Relaxed structures from a DFT study of an O vacancy near the interface of orthorhombic HfO2(100) on amorphous Al2O3

They can include metastable forms and reference structures, such as a clean host or a free molecule. Learned potentials proposed many of the starting structures, and made any amorphous part.

A periodic cell (Al54Hf50O180, charge +2), relaxed in r2SCAN:
284
Lattice="11.2608 0 0 0.0512 11.2991 0 0 0 24.4026" pbc="T T T"
O 3.493 8.155 0.045
O 6.199 1.541 0.082
O 1.364 3.416 0.132
O 8.559 6.171 0.12
O 4.5 10.755 0.09
O 4.703 4.563 0.157
O 7.498 8.891 0.192
O 10.063 10.1 0.345
O 8.998 2.212 0.499
O 11.067 6.529 0.506
O 5.92 6.93 0.537
O 1.835 10.968 0.509
Hf 6.461 10.99 0.889
Hf 3.95 6.384 0.956
Hf 1.91 1.681 1.087
Hf 8.773 4.265 1.075
Hf 11.118 8.409 1.175
Hf 5.535 2.993 1.42
Hf 0.971 5.077 1.37
Hf 3.284 9.711 1.432
Hf 9.874 0.647 1.52
Hf 7.717 7.383 1.516
O 3.766 1.909 1.802
O 1.586 8.568 2.047
O 8.166 10.969 1.993
O 10.503 4.13 2.105
O 2.722 5.663 2.422
O 9.512 7.934 2.408
O 5.131 10.173 2.443
O 0.456 1.173 2.461
O 7.288 3.407 2.52
O 3.915 7.921 2.643
O 6.019 1.252 2.689
O 1.591 3.426 2.731
O 8.109 5.729 2.738
O 10.598 10.239 2.803
O 4.894 4.244 2.988
O 0.397 6.366 3.12
O 7.133 8.528 3.12
O 2.69 10.897 3.099
O 9.407 1.761 3.213
Hf 4.358 0.629 3.723
Hf 2.128 7.41 3.74
Hf 8.862 9.65 3.726
Hf 11.12 2.889 3.757
Hf 6.599 4.994 3.945
Hf 7.575 1.763 4.045
Hf 3.078 4.09 4.021
Hf 5.336 8.652 4.045
Hf 9.863 6.301 4.065
Hf 0.852 10.865 4.073
O 5.483 6.578 4.462
O 3.23 2.064 4.574
O 9.949 4.299 4.646
O 0.978 8.828 4.62
O 7.703 11.04 4.615
O 2.45 5.8 5.04
O 9.192 8.056 5.049
O 0.173 1.294 5.094
O 4.681 10.366 5.095
O 6.95 3.469 5.153
O 5.8 1.273 5.346
O 1.332 3.547 5.345
O 3.587 8.08 5.298
O 8.079 5.77 5.365
O 10.324 10.326 5.364
O 4.443 4.303 5.692
O 8.817 1.997 5.812
O 11.083 6.537 5.769
O 6.579 8.801 5.789
O 2.112 11.068 5.799
Hf 4.237 6.34 6.321
Hf 1.952 1.798 6.371
Hf 8.744 4.042 6.421
Hf 10.98 8.594 6.363
Hf 6.494 10.847 6.386
Hf 9.962 0.607 6.712
Hf 5.475 2.839 6.73
Hf 0.986 5.121 6.694
Hf 7.755 7.388 6.686
Hf 3.268 9.65 6.711
O 6.067 6.206 7.161
O 1.548 8.523 7.235
O 3.771 1.705 7.261
O 10.566 3.951 7.267
O 8.302 10.758 7.277
O 2.778 5.645 7.61
O 0.495 1.113 7.699
O 7.25 3.383 7.724
O 9.529 7.909 7.717
O 5.058 10.156 7.761
O 8.436 5.629 7.95
O 3.918 7.908 7.923
O 6.131 1.128 7.999
O 1.631 3.38 8.002
O 10.641 10.148 7.967
O 4.896 3.958 8.43
O 0.417 6.242 8.412
O 7.175 8.454 8.423
O 9.392 1.751 8.456
O 2.708 10.734 8.462
Hf 4.387 0.557 9.026
Hf 11.096 2.844 9.024
Hf 6.62 5.125 8.967
Hf 2.15 7.348 8.951
Hf 8.843 9.664 9.042
Hf 3.115 3.969 9.344
Hf 9.873 6.349 9.325
Hf 0.848 10.759 9.273
Hf 7.591 1.823 9.402
Hf 5.386 8.532 9.367
O 5.365 6.487 9.767
O 3.18 1.931 9.895
O 0.946 8.741 9.864
O 7.692 11.097 9.931
O 10.038 4.32 9.962
O 2.462 5.71 10.166
O 0.194 1.188 10.262
O 6.976 3.572 10.311
O 9.274 8.077 10.363
O 8.037 5.849 10.493
O 4.727 10.296 10.457
O 3.523 8.022 10.592
O 10.276 10.377 10.568
O 5.718 1.325 10.676
O 1.31 3.455 10.685
O 6.741 8.846 10.973
O 8.837 2.007 11.14
O 2.091 10.867 11.146
O 4.342 4.21 11.176
O 11.075 6.565 11.152
Hf 1.865 1.542 11.493
Hf 8.585 4.138 11.618
Hf 4.087 6.247 11.572
Hf 11.024 8.7 11.598
Hf 6.49 10.812 11.675
Hf 0.782 5.005 11.887
Hf 7.851 7.38 11.914
Hf 9.961 0.594 12.136
Hf 3.382 9.497 12.063
Hf 5.324 2.729 12.186
O 5.888 6.771 12.293
O 10.387 4.061 12.63
O 8.393 10.619 12.64
O 3.403 1.949 12.708
O 2.371 5.867 12.68
O 1.497 8.48 12.726
O 0.39 1.607 12.896
O 7.09 3.388 12.936
O 11.064 10.295 13.05
O 8.31 5.679 13.051
O 9.646 8.05 13.061
O 5.19 9.78 13.115
O 6.116 0.933 13.181
O 3.804 7.671 13.357
Al 5.604 7.743 13.842
O 7.358 8.212 13.792
O 2.85 10.403 13.842
O 9.371 1.913 13.9
Al 10.91 2.927 13.929
O 1.352 3.84 13.865
Al 2.106 7.117 13.987
Al 8.632 9.475 14.033
Al 2.884 2.876 14.136
O 4.416 3.763 14.086
Al 1.183 9.875 14.143
Al 7.871 2.703 14.349
O 0.318 6.316 14.382
Al 7.66 5.707 14.689
Al 10.156 7.325 14.664
Al 6.356 0.365 14.821
O 5.912 6.055 14.757
Al 4.183 9.919 14.96
Al 4.475 5.125 15.169
O 1.566 8.377 15.23
O 7.744 10.544 15.206
O 2.756 5.774 15.323
O 9.991 9.019 15.334
O 8.049 4.123 15.4
Al 0.957 4.923 15.363
O 5.225 8.489 15.426
O 6.897 1.861 15.516
O 2.348 2.103 15.519
O 10.753 3.832 15.563
O 0.758 10.945 15.575
O 8.904 6.57 15.673
O 5.027 11.284 15.772
Al 1.654 0.895 16.462
O 3.188 9.919 16.473
Al 10.947 9.942 16.528
Al 9.325 3.973 16.641
O 4.443 4.859 16.931
Al 6.082 8.106 16.929
Al 2.175 8.61 16.895
Al 8.15 10.284 16.902
Al 7.241 2.011 17.217
O 1.133 5.232 17.18
O 7.82 8.601 17.247
O 8.995 2.329 17.279
Al 2.901 5.648 17.412
O 6.627 6.439 17.39
O 9.75 10.873 17.39
Al 8.524 6.864 17.539
Al 4.306 10.942 17.452
O 7.214 0.293 17.722
O 0.456 1.401 17.686
O 3.075 7.37 17.723
O 2.79 0.666 17.824
O 0.685 9.145 17.758
O 5.304 9.354 17.858
Al 5.894 4.895 17.95
O 8.907 5.079 17.962
O 6.387 3.213 18.08
Al 10.06 1.198 18.171
O 10.24 7.149 18.215
Al 0.182 5.85 18.554
O 5.003 0.144 19.043
Al 1.623 1.133 19.114
O 3.081 5.356 19.242
Al 11.255 8.327 19.253
Al 6.895 0.041 19.447
O 1.176 7.003 19.448
Al 4.963 9.253 19.551
O 10.148 2.119 19.731
O 1.633 2.885 19.675
O 5.779 4.985 19.733
Al 3.021 7.256 19.692
O 10.756 4.77 19.765
O 7.837 6.786 19.829
O 3.174 9.216 19.777
Al 8.939 5.156 19.949
O 4.929 7.512 19.915
O 0.511 11.175 19.897
O 8.747 0.162 19.964
O 9.735 8.866 20.135
O 4.409 2.797 20.186
Al 6.234 3.312 20.243
Al 3.038 3.879 20.157
O 6.778 1.571 20.309
O 8.064 3.682 20.278
O 6.45 9.897 20.338
Al 4.406 1.058 20.411
Al 0.053 3.232 20.364
O 2.708 0.608 20.495
Al 6.186 6.478 20.495
Al 8.562 1.962 20.587
Al 10.221 10.556 20.609
Al 2.02 10.255 20.679
O 0.779 8.965 20.919
Al 8.801 7.679 21.157
O 9.207 5.968 21.601
O 2.963 7.188 21.734
O 4.981 0.267 21.923
O 2.532 4.29 21.872
O 0.21 2.8 22.079
O 6.139 3.353 22.143
O 7.625 8.604 22.143
Al 6.302 10.202 22.072
O 6.145 6.243 22.331
Al 0.258 8.114 22.346
O 8.73 2.06 22.362
O 0.419 6.352 22.384
O 2.731 10.114 22.374
O 10.26 10.587 22.365
Al 2.078 5.892 22.529
O 5.238 8.868 22.65
Al 3.509 8.555 22.729
Al 1.792 2.992 22.861
O 9.818 8.02 22.867
Al 3.638 0.157 23.079
Al 5.931 4.716 23.242
Al 7.22 2.36 23.26
Al 10.002 6.029 23.258
Al 6.478 7.768 23.337
Al 8.841 9.626 23.338
O 7.433 10.913 23.279
O 2.756 1.637 23.384
Al 10.16 2.505 23.383
Al 0.29 10.694 23.742
O 10.015 4.262 23.786
O 0.818 8.938 23.771
O 11.151 1.14 24.182
O 7.078 3.883 24.333
O 2.355 5.82 24.265

A periodic cell (Al54Hf50O180, charge -2), relaxed in r2SCAN:
284
Lattice="11.2608 0 0 0.0512 11.2991 0 0 0 24.4026" pbc="T T T"
O 6.176 1.593 0.106
O 7.09 3.962 0.057
O 8.59 6.105 0.145
O 3.617 8.158 0.117
O 7.481 8.686 0.108
O 4.495 10.736 0.083
O 1.393 3.415 0.158
O 4.674 4.477 0.251
O 10.06 10.053 0.361
O 8.925 2.181 0.469
O 11.094 6.465 0.515
O 1.828 10.97 0.521
Hf 6.399 11.069 0.959
Hf 1.913 1.677 1.138
Hf 8.83 4.253 1.147
Hf 4.138 6.383 1.076
Hf 11.074 8.337 1.222
Hf 1.076 5.077 1.427
Hf 9.847 0.633 1.55
Hf 5.524 3.035 1.489
Hf 7.533 7.21 1.506
Hf 3.26 9.709 1.474
O 3.775 1.823 1.803
O 8.156 10.915 1.942
O 10.609 4.017 2.052
O 1.557 8.565 2.072
O 5.908 6.188 2.261
O 9.423 7.914 2.349
O 5.11 10.168 2.439
O 0.441 1.154 2.479
O 2.813 5.626 2.522
O 7.315 3.403 2.562
O 6.049 1.204 2.701
O 3.866 7.957 2.721
O 1.633 3.39 2.767
O 8.361 5.655 2.761
O 10.574 10.231 2.823
O 0.407 6.375 3.11
O 7.112 8.518 3.105
O 2.675 10.892 3.129
O 9.379 1.75 3.213
O 4.896 3.943 3.241
Hf 8.807 9.627 3.692
Hf 4.368 0.615 3.759
Hf 11.111 2.9 3.778
Hf 2.132 7.406 3.797
Hf 6.622 5.117 3.868
Hf 7.541 1.806 4.111
Hf 3.075 4.069 4.121
Hf 9.855 6.368 4.082
Hf 5.343 8.59 4.096
Hf 0.826 10.866 4.102
O 3.184 2.004 4.61
O 7.703 11.036 4.627
O 9.965 4.329 4.65
O 0.986 8.834 4.665
O 5.457 6.533 4.775
O 9.315 8.131 4.991
O 0.183 1.312 5.101
O 2.414 5.814 5.127
O 4.689 10.322 5.061
O 6.91 3.529 5.179
O 8.071 5.874 5.345
O 5.806 1.254 5.391
O 1.31 3.55 5.383
O 3.561 8.062 5.355
O 10.371 10.374 5.408
O 8.838 2.058 5.796
O 11.079 6.544 5.823
O 6.586 8.754 5.778
O 2.098 11.072 5.828
O 4.27 4.242 5.866
Hf 1.969 1.807 6.399
Hf 8.683 4.113 6.388
Hf 4.215 6.296 6.421
Hf 10.932 8.601 6.379
Hf 6.528 10.763 6.461
Hf 9.988 0.679 6.701
Hf 0.948 5.121 6.743
Hf 3.217 9.637 6.706
Hf 5.488 2.859 6.764
Hf 7.574 7.331 6.92
O 3.762 1.695 7.292
O 10.536 3.937 7.278
O 1.517 8.495 7.281
O 8.373 10.922 7.264
O 0.505 1.119 7.73
O 2.729 5.624 7.729
O 4.928 10.219 7.681
O 7.284 3.333 7.78
O 9.439 7.922 7.77
O 8.463 5.571 7.923
O 3.906 7.871 7.942
O 6.133 1.095 8.038
O 1.614 3.376 8.04
O 10.649 10.148 7.981
O 7.11 8.999 8.215
O 9.407 1.752 8.505
O 4.886 3.886 8.501
O 0.366 6.258 8.46
O 2.662 10.714 8.504
Hf 6.577 5.17 8.916
Hf 4.366 0.518 9.014
Hf 11.072 2.861 9.037
Hf 2.12 7.352 8.992
Hf 8.849 9.756 9.007
Hf 5.541 8.184 9.233
Hf 9.803 6.4 9.332
Hf 0.829 10.775 9.294
Hf 7.566 1.872 9.403
Hf 3.098 3.986 9.374
O 5.148 6.255 9.83
O 3.165 1.916 9.908
O 0.916 8.744 9.903
O 10.051 4.354 10.002
O 7.733 11.148 9.993
O 0.18 1.2 10.294
O 2.347 5.703 10.25
O 6.949 3.594 10.373
O 9.222 8.144 10.382
O 8.038 5.854 10.523
O 3.5 7.996 10.626
O 4.652 10.397 10.582
O 10.282 10.405 10.6
O 5.739 1.347 10.652
O 1.296 3.437 10.71
O 6.688 8.802 10.905
O 8.855 2.052 11.169
O 11.008 6.605 11.181
O 2.026 10.85 11.198
O 4.235 4.178 11.261
Hf 1.88 1.54 11.496
Hf 8.578 4.154 11.618
Hf 4.022 6.23 11.629
Hf 10.998 8.721 11.614
Hf 6.46 10.797 11.61
Hf 0.755 5.033 11.833
Hf 7.829 7.389 11.912
Hf 3.397 9.504 12.03
Hf 9.962 0.612 12.117
Hf 5.342 2.723 12.136
O 5.858 6.789 12.296
O 8.382 10.613 12.641
O 3.417 1.929 12.727
O 10.392 4.092 12.656
O 2.288 5.886 12.73
O 1.459 8.492 12.767
O 0.397 1.61 12.909
O 7.079 3.388 12.953
O 6.085 0.898 13.135
O 8.294 5.692 13.072
O 9.639 8.053 13.1
O 11.023 10.306 13.105
O 5.209 9.719 13.179
O 3.777 7.658 13.403
Al 5.592 7.78 13.839
O 7.358 8.209 13.803
O 2.86 10.402 13.845
O 9.394 1.928 13.915
Al 10.928 2.941 13.922
O 1.364 3.828 13.908
Al 2.069 7.143 14.014
Al 8.649 9.474 14.014
Al 2.897 2.863 14.142
O 4.401 3.781 14.111
Al 1.188 9.887 14.132
Al 7.893 2.712 14.331
O 0.297 6.339 14.47
Al 7.645 5.716 14.703
Al 10.123 7.322 14.705
Al 6.374 0.317 14.757
O 5.903 6.061 14.771
Al 4.199 9.911 14.945
Al 4.456 5.146 15.169
O 7.761 10.512 15.213
O 1.561 8.405 15.265
O 6.949 1.797 15.448
O 8.051 4.121 15.402
Al 0.964 4.925 15.375
O 2.743 5.798 15.353
O 9.979 9.009 15.388
O 2.394 2.078 15.537
O 5.228 8.475 15.463
O 10.762 3.835 15.579
O 0.768 10.947 15.592
O 8.874 6.568 15.716
O 5.061 11.274 15.759
Al 1.666 0.889 16.472
O 3.221 9.923 16.479
Al 10.978 9.922 16.542
Al 9.33 3.971 16.634
O 4.428 4.86 16.929
Al 2.208 8.62 16.908
Al 8.188 10.258 16.902
Al 6.082 8.107 16.959
Al 7.282 1.969 17.139
O 1.155 5.202 17.207
O 9.03 2.312 17.253
O 7.817 8.594 17.297
Al 2.909 5.649 17.426
O 6.616 6.428 17.414
O 9.783 10.858 17.414
Al 4.339 10.965 17.444
Al 8.52 6.857 17.624
O 7.266 0.281 17.716
O 0.475 1.398 17.712
O 3.084 7.368 17.743
O 2.79 0.64 17.835
O 0.726 9.156 17.787
O 6.411 3.191 17.886
Al 5.912 4.83 17.89
O 5.318 9.384 17.89
O 8.953 5.059 17.975
Al 10.074 1.198 18.171
O 10.284 7.144 18.221
Al 0.208 5.84 18.566
O 5.038 0.287 18.983
Al 1.643 1.103 19.136
O 3.099 5.345 19.268
Al 0.04 8.326 19.272
Al 6.874 0.105 19.433
O 1.204 6.987 19.465
Al 4.978 9.213 19.579
O 10.146 2.112 19.737
O 1.664 2.858 19.709
O 5.829 4.929 19.658
O 7.946 6.796 19.709
Al 3.044 7.231 19.727
O 10.803 4.738 19.767
O 4.966 7.471 19.844
O 3.201 9.19 19.808
Al 8.996 5.136 19.943
O 0.527 11.164 19.94
O 8.727 0.174 20.001
O 9.783 8.886 20.11
Al 3.038 3.889 20.217
O 6.766 1.625 20.34
O 4.426 2.836 20.307
O 8.081 3.696 20.302
Al 6.274 6.45 20.327
O 6.402 9.978 20.332
Al 4.432 1.084 20.421
Al 0.075 3.2 20.386
O 2.746 0.573 20.489
Al 6.242 3.374 20.47
Al 8.556 1.971 20.613
Al 10.212 10.569 20.638
Al 2.048 10.227 20.724
O 0.818 8.928 20.95
Al 8.871 7.685 21.13
O 9.275 5.98 21.559
O 3.022 7.169 21.785
O 4.986 0.308 21.942
O 2.517 4.298 21.914
O 7.708 8.695 22.027
O 0.219 2.759 22.092
O 6.376 6.24 22.065
Al 6.312 10.269 22.087
O 6.2 3.503 22.281
O 8.709 2.062 22.376
O 0.469 6.333 22.421
Al 0.286 8.092 22.389
O 2.768 10.086 22.398
O 10.273 10.566 22.387
O 5.272 8.874 22.532
Al 2.132 5.897 22.639
Al 3.573 8.54 22.799
Al 1.79 2.989 22.898
O 9.834 7.985 22.869
Al 3.639 0.158 23.101
Al 6.558 7.762 23.105
Al 10.022 5.994 23.289
O 2.734 1.618 23.379
Al 7.279 2.478 23.406
Al 10.147 2.474 23.399
Al 6.018 4.964 23.404
Al 8.817 9.574 23.394
O 7.415 10.862 23.366
O 10.003 4.221 23.762
O 0.834 8.914 23.81
Al 0.279 10.664 23.797
O 11.118 1.122 24.212
O 5.893 6.666 24.326
O 2.427 5.839 24.361

A periodic cell (Al54Hf50O180, charge -2), relaxed in r2SCAN:
284
Lattice="11.2608 0 0 0.0512 11.2991 0 0 0 24.4026" pbc="T T T"
O 6.181 1.591 0.082
O 7.102 3.974 0.069
O 3.615 8.169 0.114
O 7.492 8.697 0.111
O 4.52 10.712 0.066
O 1.405 3.429 0.156
O 8.586 6.131 0.159
O 4.68 4.494 0.265
O 10.073 10.066 0.368
O 8.914 2.194 0.466
O 11.092 6.487 0.513
O 1.836 10.983 0.521
Hf 6.408 11.081 0.969
Hf 1.907 1.691 1.139
Hf 4.134 6.408 1.081
Hf 8.821 4.291 1.181
Hf 11.079 8.346 1.243
Hf 1.077 5.087 1.425
Hf 5.55 3.034 1.472
Hf 7.531 7.231 1.541
Hf 3.27 9.723 1.482
Hf 9.844 0.652 1.561
O 3.78 1.727 1.773
O 8.175 10.91 1.941
O 10.614 4.035 2.066
O 1.57 8.567 2.078
O 5.886 6.226 2.3
O 9.424 7.954 2.38
O 0.451 1.165 2.491
O 2.783 5.669 2.506
O 5.094 10.235 2.451
O 7.31 3.463 2.58
O 6.102 1.21 2.655
O 3.902 8.003 2.723
O 1.667 3.424 2.762
O 8.345 5.697 2.765
O 10.566 10.255 2.841
O 0.391 6.398 3.105
O 7.092 8.607 3.074
O 9.375 1.783 3.21
O 4.867 3.685 3.243
O 2.663 10.871 3.153
Hf 4.345 0.689 3.686
Hf 8.789 9.662 3.709
Hf 11.152 2.896 3.772
Hf 2.176 7.388 3.789
Hf 6.449 5.215 3.975
Hf 7.526 1.909 4.068
Hf 9.85 6.326 4.06
Hf 5.367 8.651 4.146
Hf 0.834 10.837 4.111
Hf 3.119 4.135 4.17
O 4.566 5.757 4.467
O 3.082 1.96 4.588
O 7.719 11.15 4.606
O 9.951 4.283 4.652
O 0.974 8.794 4.656
O 9.162 8.067 5.023
O 0.13 1.272 5.117
O 4.66 10.398 5.111
O 6.85 3.564 5.231
O 2.207 5.856 5.201
O 5.744 1.351 5.31
O 8.089 5.767 5.341
O 1.251 3.532 5.376
O 3.64 8.059 5.351
O 10.303 10.309 5.402
O 8.771 2.035 5.842
O 6.682 9.011 5.762
O 10.972 6.517 5.858
O 2.044 11.023 5.868
O 3.987 4.026 6.081
Hf 6.475 10.953 6.348
Hf 1.961 1.798 6.36
Hf 8.675 4.077 6.399
Hf 4.211 6.234 6.362
Hf 10.923 8.559 6.374
Hf 7.524 7.344 6.536
Hf 9.937 0.611 6.693
Hf 0.939 5.12 6.72
Hf 3.253 9.633 6.711
Hf 5.451 2.875 6.78
O 3.754 1.577 7.287
O 10.481 3.961 7.319
O 1.513 8.493 7.265
O 8.272 10.791 7.299
O 0.468 1.102 7.72
O 7.288 3.347 7.83
O 2.732 5.627 7.758
O 9.5 7.916 7.755
O 5.054 10.15 7.77
O 8.29 5.684 7.937
O 6.118 1.134 8.002
O 1.585 3.356 8.018
O 3.887 7.903 7.959
O 10.61 10.148 7.979
O 7.109 8.384 8.383
O 9.382 1.698 8.497
O 0.368 6.237 8.471
O 2.689 10.675 8.517
O 4.889 3.83 8.598
Hf 4.355 0.547 9.005
Hf 11.046 2.831 9.013
Hf 6.558 5.071 8.992
Hf 2.111 7.344 8.96
Hf 8.807 9.627 8.975
Hf 3.045 3.993 9.338
Hf 9.78 6.366 9.268
Hf 5.352 8.522 9.332
Hf 0.811 10.761 9.262
Hf 7.568 1.82 9.398
O 5.309 6.458 9.745
O 3.142 1.922 9.893
O 0.919 8.746 9.895
O 7.665 11.073 9.929
O 9.973 4.311 9.96
O 0.165 1.172 10.301
O 2.385 5.711 10.252
O 6.919 3.539 10.405
O 9.229 8.072 10.379
O 7.999 5.832 10.514
O 4.707 10.278 10.487
O 3.492 8.013 10.626
O 10.248 10.361 10.572
O 5.695 1.302 10.657
O 1.275 3.449 10.684
O 6.71 8.82 10.979
O 8.826 2.005 11.161
O 4.293 4.223 11.231
O 11.025 6.571 11.175
O 2.077 10.862 11.184
Hf 1.875 1.542 11.482
Hf 8.593 4.14 11.619
Hf 4.057 6.246 11.593
Hf 10.997 8.69 11.591
Hf 6.489 10.795 11.64
Hf 0.79 5.037 11.855
Hf 7.833 7.37 11.913
Hf 9.981 0.592 12.102
Hf 5.358 2.735 12.126
Hf 3.377 9.503 12.063
O 5.867 6.761 12.308
O 10.404 4.071 12.629
O 8.388 10.615 12.637
O 3.417 1.95 12.699
O 2.348 5.887 12.722
O 1.475 8.486 12.756
O 0.407 1.603 12.903
O 7.089 3.394 12.96
O 6.109 0.92 13.141
O 8.314 5.679 13.074
O 9.633 8.046 13.086
O 11.04 10.292 13.069
O 5.19 9.769 13.166
O 3.797 7.677 13.394
O 7.351 8.209 13.795
O 9.404 1.919 13.897
Al 10.936 2.932 13.914
O 1.37 3.841 13.877
Al 5.601 7.748 13.855
O 2.847 10.402 13.857
Al 2.094 7.136 14.012
Al 8.644 9.465 14.014
Al 2.895 2.859 14.131
O 4.411 3.759 14.116
Al 1.177 9.876 14.138
Al 7.907 2.701 14.33
O 0.309 6.329 14.437
Al 7.662 5.692 14.711
Al 10.13 7.313 14.688
Al 6.374 0.327 14.765
O 5.915 6.044 14.777
Al 4.198 9.918 14.954
Al 4.464 5.127 15.174
O 7.753 10.506 15.206
O 2.754 5.793 15.338
O 1.574 8.394 15.26
O 8.085 4.103 15.407
Al 0.974 4.923 15.369
O 9.996 9.004 15.359
O 6.965 1.798 15.455
O 2.339 2.083 15.513
O 5.232 8.479 15.459
O 10.781 3.82 15.572
O 0.757 10.941 15.585
O 8.882 6.571 15.705
O 5.052 11.289 15.757
Al 1.631 0.898 16.476
O 3.221 9.928 16.483
Al 10.967 9.92 16.54
Al 9.357 3.941 16.654
O 4.425 4.857 16.933
Al 2.21 8.623 16.91
Al 8.17 10.257 16.901
Al 6.077 8.107 16.967
Al 7.293 1.975 17.145
O 1.158 5.219 17.197
O 9.038 2.294 17.291
O 7.814 8.589 17.285
Al 2.914 5.657 17.437
O 6.62 6.425 17.412
O 9.766 10.838 17.402
Al 4.331 10.981 17.448
Al 8.527 6.856 17.621
O 7.245 0.282 17.702
O 0.442 1.374 17.727
O 3.102 7.376 17.733
O 2.783 0.666 17.82
O 0.729 9.165 17.78
O 6.415 3.202 17.874
Al 5.909 4.835 17.903
O 5.324 9.398 17.889
O 8.987 5.063 17.968
O 10.287 7.166 18.213
Al 10.043 1.149 18.255
Al 0.209 5.861 18.557
O 5.034 0.3 18.988
Al 1.633 1.12 19.132
O 3.109 5.359 19.269
Al 0.043 8.343 19.272
Al 6.876 0.13 19.422
O 1.216 7.009 19.446
Al 4.996 9.229 19.583
O 1.679 2.879 19.699
O 5.829 4.934 19.67
O 7.957 6.798 19.709
Al 3.056 7.247 19.733
O 10.177 2.165 19.763
O 10.822 4.776 19.78
O 4.984 7.485 19.838
O 3.214 9.205 19.805
O 8.797 0.225 19.901
O 0.526 11.17 19.933
Al 9.011 5.156 19.955
O 9.782 8.9 20.11
Al 3.057 3.902 20.218
O 6.803 1.636 20.34
O 4.441 2.841 20.316
O 8.085 3.724 20.3
Al 6.283 6.456 20.34
O 6.433 9.999 20.326
Al 4.419 1.09 20.428
Al 0.105 3.242 20.404
O 2.736 0.585 20.48
Al 6.254 3.383 20.493
Al 8.585 2.013 20.612
Al 10.227 10.575 20.643
Al 2.054 10.236 20.724
O 0.819 8.939 20.948
Al 8.879 7.698 21.142
O 9.277 5.993 21.572
O 3.027 7.186 21.775
O 4.987 0.307 21.933
O 2.534 4.315 21.909
O 7.707 8.698 22.027
O 0.241 2.791 22.105
O 6.375 6.246 22.078
Al 6.322 10.274 22.089
O 6.223 3.509 22.296
O 8.738 2.08 22.372
O 0.475 6.348 22.419
Al 0.293 8.105 22.398
O 2.774 10.099 22.394
O 10.276 10.588 22.387
O 5.28 8.874 22.519
Al 2.138 5.913 22.635
Al 3.58 8.555 22.799
Al 1.815 3.007 22.903
O 9.839 8.004 22.864
Al 3.652 0.163 23.112
Al 6.566 7.77 23.121
Al 10.022 6.011 23.306
O 2.752 1.63 23.373
Al 7.319 2.483 23.427
Al 10.165 2.501 23.412
Al 6.026 4.973 23.419
Al 8.821 9.584 23.407
O 7.434 10.873 23.353
O 10.007 4.242 23.782
O 0.839 8.929 23.815
Al 0.285 10.678 23.808
O 11.125 1.142 24.224
O 5.902 6.676 24.347
O 2.432 5.85 24.353
